Crystal; Space group; Case; Method; Ionization energy [eV]
Ge4SeS3; Pm; (001) surface, ending in S over Ge, Ge and Se, from the bulk band edges; HSE06 hybrid DFT; 5.27
La3Gd5O12; I212121; (111) surface, ending in 3 O over 6 O, from the bulk band edges; HSE06 hybrid DFT; 6.20